At the PBEsol on HSE06 geometries level, the complex formed by oxygen-site sulfur and copper at an interstitial site ($\mathrm{S_{O}}$–$\mathrm{Cu_{i}}$) in baddeleyite-type HfO$_{2}$ (charge 0, spin 1/2, on the O site with 3 Hf at a mean 2.08 Å, about C1 symmetry, nucleus: Hf with 7 O at 2.08 to 2.25 Å and 1 Cu at 2.84 Å, 2.84 Å from the atom with the most spin) (remark: hardly checked against measurements for such a metal; this charge is never the stable one; the orbital term is left out, and may be large; the isotropic part lacks core polarization) shows a ¹⁷⁷Hf Fermi contact hyperfine interaction of -3.51 MHz and a ¹⁷⁷Hf dipolar HFC A$_{dip}$ (A∥ = A$_{iso}$ + 2A_dip) of 2.51 MHz.

According to r²SCAN on HSE06 geometries, the complex formed by hafnium-site tantalum and an oxygen-site vacancy (TaHf–VO) in HfZrO$_{4}$ [Pc] (polar orthorhombic phase, Hf and Zr in alternate (001) planes, charge 0, spin 1/2, on the O site with 2 Hf and 2 Zr at a mean 2.19 Å, about C1 symmetry, nucleus: Hf with 6 O at 2.02 to 2.23 Å, 3.52 Å from the atom with the most spin) (remark: hardly checked against measurements for such a metal; the isotropic part lacks core polarization) has a ¹⁷⁷Hf Fermi contact hyperfine interaction of -4.61 MHz and a ¹⁷⁷Hf dipolar HFC A$_{dip}$ (A∥ = A$_{iso}$ + 2A_dip) of 0.62 MHz.

At the r²SCAN on HSE06 geometries level, hafnium-site tin (SnHf) in zircon-type HfSiO$_{4}$ (charge +1, spin 1/2, about C1 symmetry, nucleus: Hf with 8 O at 2.05 to 2.28 Å, 2.12 Å from the atom with the most spin) (remark: the isotropic part lacks core polarization) shows a ¹⁷⁷Hf Fermi contact hyperfine interaction of -14.8 MHz and a ¹⁷⁷Hf dipolar HFC A$_{dip}$ (A∥ = A$_{iso}$ + 2A_dip) of -0.55 MHz.